* Rh (elemental rhodium) in No. 225, randomly placed Cu atoms on Rh sites, 2.9 per 100 lattice sites: r2SCAN on PBEsol geometries rough share of the projected density of states at the Fermi level (on Rh) 98 %, rough share of the projected density of states at the Fermi level (on Cu) 2 %